| compound | space group | system | method | density of states within about 0.4 eV of the Fermi level [states/eV per atom] | spin polarisation near the Fermi level [%] | net spin moment of the cell [μB] | largest spin moment on one atom [μB] |
|---|---|---|---|---|---|---|---|
| V2W | Fd-3m | Fe_{W}, 12.5% Fe doping | r2SCAN | 0.607 | 20.74 | 4.641 | 3.141 |